Compound; Case; Method; Remark; Result
InSb; point defect C_In; DD-RSH-CAM; "an unsure finite-size correction; spin-orbit coupling matters here, and is left out; a less sure level; a lower state may be missing; this method missed its lab check"; "ε(1+/0) − E_v 0.35 eV; E_c − ε(1+/0) 0.08 eV"
subsurface interstitial F under the Ni/Si-terminated NiSi(111) surface; axes b < a < c, the most weakly bound atom of an adsorbed layer of 5.2 F atoms/nm² (4 per cell), with the others left on the surface, most stable site up to 2.15 Å deep; rev-vdW-DF2; metastable, as a structure with another adatom moved lies lower; "height of the fluorine atom over the uppermost atoms of the pristine surface -2.46 Å; distance from the fluorine atom to its nearest silicon neighbor 1.72 Å; distance from the fluorine atom to its nearest nickel neighbor 2.12 Å; shortest distance from this fluorine atom to another fluorine atom of the layer 4.48 Å; Bader effective charge of F -0.90 e"